{"formula": "Hg3Se2Te", "sg": "Pmm2", "case": "As substituting for Te, 1 in 4", "xc": "HSE06", "calculated energy gap between occupied and unoccupied states [eV]": 0.000}
{"formula": "distrontium stannate", "sg": "P4₂/ncm", "case": "Re atom occupying a Sn lattice site, 1 in every 4 substituted", "xc": "DD-r2SCANH", "calculated energy gap between occupied and unoccupied states [eV]": 3.832, "net μ_spin per cell [μB]": 3, "maximum local spin moment [μB]": 1.779}